Relaxed structures from a DFT study of the reaction O-H* + O-Ga(NMe2)2* → (O)2Ga(NMe2)* + HNMe2 (later ligand exchange; following O-H* + Ga(NMe2)3 → O-Ga(NMe2)2* + HNMe2; the grafted Ga is bonded to one O and one OH of the surface) on amorphous SiO2 with 4.1 OH per nm²

They can include metastable forms, forms that only their symmetry keeps from distorting, and reference structures, such as a clean host or a free molecule. Many lattices were held, and may come from another functional. Learned potentials proposed many of the starting structures, and made any amorphous part.

A slab (2 C, 1 Ga, 16 H, 1 N, 60 O and 29 Si atoms), relaxed in r2SCAN+rVV10 with the first 34 atoms held:
109
Lattice="12.0481 0 0 -0.1842 12.0409 0 0 0 27.5" pbc="T T F"
H 6.495 8.504 6
H 1.397 2.37 6.221
H 5.891 4.253 6.189
H 11.44 11.547 6.236
O 0.269 11.59 6.618
O 0.771 2.226 6.933
O 8.161 3.645 7.092
H 10.634 4.226 7.212
Si 6.606 3.958 7.436
Si 6.571 8.685 7.449
Si 0.771 0.764 7.654
O 7.192 10.182 7.744
H 2.94 4.14 7.884
Si 9.444 3.98 8.027
O 5.941 2.668 8.148
O 7.549 7.546 8.092
O 5.076 8.57 8.086
O 2.237 0.405 8.21
O 6.488 5.182 8.481
O 9.145 0.083 8.704
O 11.695 0.874 8.784
O 9.067 5.368 8.81
O 3.884 10.753 8.875
O 9.703 2.679 8.951
Si 7.654 6.183 8.968
Si 7.948 10.878 9
Si 3.326 0.06 9.346
Si 10.2 1.178 9.301
Si 4.285 9.267 9.312
O 8.806 9.659 9.647
O 2.968 8.441 9.835
O 6.863 11.426 10.101
O 5.329 9.28 10.562
O 2.308 11.819 10.685
Si 3.016 4.302 9.33
O 3.033 5.898 9.455
O 4.472 1.161 9.658
Si 5.359 2.513 9.659
O 4.381 3.744 9.993
O 1.803 3.615 10.159
O 7.319 6.456 10.52
Si 2.858 7.021 10.573
O 6.543 2.613 10.771
O 10.347 1.103 10.903
Si 9.187 9.48 11.218
O 1.41 6.784 11.266
O 11.73 3.287 11.55
O 10.657 10.049 11.489
O 4.137 7.03 11.585
Si 1.298 3.328 11.675
O 9.02 7.969 11.736
Si 7.09 11.493 11.707
O 9.036 3.176 11.773
Si 10.455 2.372 11.919
Si 4.985 8.39 11.921
O 7.965 0.858 12.048
Si 7.605 2.43 11.977
Si 7.69 7.063 11.965
Si 2.006 0.298 12.135
O 8.139 10.339 12.112
O 1.968 1.935 12.214
O 0.314 11.841 12.358
O 6.421 7.939 12.52
O 1.686 4.589 12.656
Si 1.154 6.137 12.738
O 5.841 11.349 12.724
Si 11.41 10.627 12.795
O 4.007 9.254 12.874
O 8.042 5.914 13.025
O 11.685 6.18 13.317
O 0.242 9.378 13.315
O 2.751 11.619 13.254
O 10.743 1.832 13.404
O 7.037 2.77 13.46
O 1.929 7.203 13.709
O 10.342 11.251 13.873
Si 3.369 10.283 13.955
H 7.844 10.155 14.232
Si 1.136 8.495 14.343
Si 5.938 11.311 14.381
Si 10.28 0.723 14.472
Si 8.556 5.731 14.557
O 9.332 4.291 14.705
O 8.734 1.055 14.821
Si 7.341 1.887 14.825
O 6.179 0.779 14.949
Si 11.283 6.536 14.887
O 9.693 6.853 14.881
O 2.272 9.509 14.874
O 7.169 10.398 14.875
O 4.548 10.728 14.947
H 8.946 3.743 15.407
O 0.073 7.853 15.384
H 2.973 5.602 15.499
O 7.306 5.83 15.566
H 11.294 4.504 15.702
O 11.206 0.948 15.782
H 3.021 3.117 15.832
O 11.744 5.34 15.875
O 7.284 2.93 16.048
Ga 6.27 4.436 15.976
H 4.379 6.555 16.01
C 3.75 5.7 16.267
N 4.54 4.484 16.359
H 11.144 0.32 16.505
C 3.765 3.285 16.623
H 4.412 2.406 16.675
H 3.253 5.913 17.223
H 3.227 3.376 17.577

A slab (2 C, 1 Ga, 16 H, 1 N, 60 O and 29 Si atoms), relaxed in r2SCAN+rVV10 with the first 34 atoms held:
109
Lattice="12.0481 0 0 -0.1842 12.0409 0 0 0 27.5" pbc="T T F"
H 6.495 8.504 6
H 1.397 2.37 6.221
H 5.891 4.253 6.189
H 11.44 11.547 6.236
O 0.269 11.59 6.618
O 0.771 2.226 6.933
O 8.161 3.645 7.092
H 10.634 4.226 7.212
Si 6.606 3.958 7.436
Si 6.571 8.685 7.449
Si 0.771 0.764 7.654
O 7.192 10.182 7.744
H 2.94 4.14 7.884
Si 9.444 3.98 8.027
O 5.941 2.668 8.148
O 7.549 7.546 8.092
O 5.076 8.57 8.086
O 2.237 0.405 8.21
O 6.488 5.182 8.481
O 9.145 0.083 8.704
O 11.695 0.874 8.784
O 9.067 5.368 8.81
O 3.884 10.753 8.875
O 9.703 2.679 8.951
Si 7.654 6.183 8.968
Si 7.948 10.878 9
Si 3.326 0.06 9.346
Si 10.2 1.178 9.301
Si 4.285 9.267 9.312
O 8.806 9.659 9.647
O 2.968 8.441 9.835
O 6.863 11.426 10.101
O 5.329 9.28 10.562
O 2.308 11.819 10.685
Si 3.009 4.292 9.331
O 2.989 5.888 9.46
O 4.472 1.167 9.663
Si 5.364 2.52 9.673
O 4.384 3.755 9.989
O 1.81 3.572 10.156
O 7.324 6.41 10.54
Si 2.844 7.019 10.575
O 6.518 2.632 10.83
O 10.34 1.085 10.903
Si 9.21 9.476 11.212
O 1.407 6.787 11.293
O 10.703 9.978 11.498
O 11.733 3.261 11.557
O 4.138 7.019 11.568
Si 1.302 3.299 11.675
O 9.004 7.963 11.7
Si 7.11 11.485 11.701
O 9.043 3.179 11.764
Si 10.449 2.354 11.914
Si 4.956 8.397 11.904
Si 7.611 2.442 12.02
Si 7.657 7.094 11.961
Si 2.018 0.271 12.149
O 7.939 0.864 12.065
O 8.202 10.377 12.101
O 1.954 1.905 12.232
O 0.345 11.764 12.384
O 6.407 8.012 12.475
O 1.702 4.562 12.644
O 5.854 11.289 12.701
Si 1.18 6.11 12.759
O 3.953 9.241 12.842
Si 11.452 10.539 12.816
O 7.937 6.1 13.198
O 2.776 11.613 13.275
O 10.701 1.81 13.405
O 11.722 6.14 13.364
O 0.257 9.282 13.364
O 7.184 2.778 13.556
O 1.992 7.148 13.727
O 10.393 11.183 13.888
Si 3.371 10.258 13.958
Si 5.95 11.279 14.349
Si 1.189 8.422 14.386
Si 10.345 0.654 14.475
H 8.066 10.558 14.569
Si 8.243 6.63 14.73
O 9.734 7.278 14.712
O 8.782 0.88 14.835
O 6.223 0.742 14.888
Si 7.441 1.805 14.877
Si 11.188 6.594 14.861
O 2.297 9.477 14.896
O 7.172 10.326 14.852
O 4.592 10.653 14.928
H 7.127 8.612 15.055
O 7.148 7.663 15.282
O 0.181 7.72 15.444
H 3.762 6.149 15.561
H 3.435 3.657 15.689
O 8.245 5.357 15.72
O 11.309 0.762 15.765
O 11.124 5.312 15.844
Ga 6.794 4.389 16.108
H 10.216 5.044 16.059
H 11.361 1.601 16.228
O 7.402 2.704 16.189
H 5.213 6.851 16.302
N 5.084 4.753 16.431
C 4.463 6.067 16.404
C 4.133 3.658 16.539
H 4.645 2.693 16.562
H 3.897 6.237 17.33
H 3.542 3.754 17.46

A slab (2 C, 1 Ga, 16 H, 1 N, 60 O and 29 Si atoms), relaxed in r2SCAN+rVV10 with the first 34 atoms held:
109
Lattice="12.0481 0 0 -0.1842 12.0409 0 0 0 27.5" pbc="T T F"
H 6.495 8.504 6
H 1.397 2.37 6.221
H 5.891 4.253 6.189
H 11.44 11.547 6.236
O 0.269 11.59 6.618
O 0.771 2.226 6.933
O 8.161 3.645 7.092
H 10.634 4.226 7.212
Si 6.606 3.958 7.436
Si 6.571 8.685 7.449
Si 0.771 0.764 7.654
O 7.192 10.182 7.744
H 2.94 4.14 7.884
Si 9.444 3.98 8.027
O 5.941 2.668 8.148
O 7.549 7.546 8.092
O 5.076 8.57 8.086
O 2.237 0.405 8.21
O 6.488 5.182 8.481
O 9.145 0.083 8.704
O 11.695 0.874 8.784
O 9.067 5.368 8.81
O 3.884 10.753 8.875
O 9.703 2.679 8.951
Si 7.654 6.183 8.968
Si 7.948 10.878 9
Si 3.326 0.06 9.346
Si 10.2 1.178 9.301
Si 4.285 9.267 9.312
O 8.806 9.659 9.647
O 2.968 8.441 9.835
O 6.863 11.426 10.101
O 5.329 9.28 10.562
O 2.308 11.819 10.685
Si 3.026 4.283 9.327
O 3 5.879 9.473
O 4.47 1.166 9.662
Si 5.369 2.512 9.662
O 4.398 3.751 9.994
O 1.827 3.536 10.124
O 7.323 6.397 10.544
Si 2.842 7.02 10.572
O 6.565 2.623 10.762
O 10.37 1.094 10.9
Si 9.186 9.486 11.217
O 1.392 6.789 11.273
O 11.763 3.281 11.541
O 10.666 10.018 11.507
Si 1.333 3.282 11.649
O 4.113 7.037 11.592
O 9.026 7.951 11.655
Si 7.098 11.492 11.725
O 9.08 3.183 11.768
Si 10.49 2.361 11.91
Si 7.68 7.102 11.95
Si 4.961 8.403 11.917
O 7.988 0.864 12.024
Si 7.641 2.435 11.956
Si 2.003 0.26 12.141
O 8.143 10.336 12.099
O 1.963 1.894 12.229
O 0.325 11.773 12.358
O 6.397 7.954 12.488
O 1.782 4.552 12.589
Si 1.198 6.071 12.718
Si 11.407 10.579 12.824
O 5.869 11.386 12.778
O 4.007 9.251 12.901
O 8.038 6.11 13.191
O 11.74 5.976 13.343
O 2.723 11.585 13.279
O 10.78 1.833 13.4
O 7.114 2.823 13.438
O 0.189 9.308 13.386
O 1.926 7.138 13.721
O 10.4 11.258 13.908
Si 3.366 10.268 13.992
Si 1.106 8.409 14.37
Si 10.307 0.719 14.48
Si 5.969 11.378 14.451
Si 8.457 6.813 14.612
O 8.783 1.098 14.802
Si 7.416 1.963 14.807
O 8.412 8.333 14.76
H 7.619 9.686 14.839
Si 11.46 6.181 14.946
O 2.256 9.442 14.883
O 6.224 0.887 14.98
O 7.209 10.586 15.023
O 4.536 10.789 14.959
O 9.823 6.011 15.157
H 6.624 5.595 15.443
O 0.039 7.645 15.367
O 0.06 5.013 15.845
O 7.492 5.888 15.753
H 12.015 0.632 15.931
O 11.108 0.943 15.877
O 7.528 3.07 15.983
Ga 8.603 4.438 16.345
H 11.471 4.553 16.432
N 9.907 4.373 17.604
H 9.746 2.274 17.776
H 10.123 6.472 17.777
C 9.995 3.14 18.391
C 10.236 5.569 18.381
H 11.027 3.015 18.738
H 11.28 5.513 18.711
H 9.338 3.161 19.27
H 9.601 5.665 19.271
